crystal  theory  ΔE vs. initial structure [eV]
Si: silicon with 4 Si added, in charge state +2, structure f077d5  DFT-r2SCAN  -0.73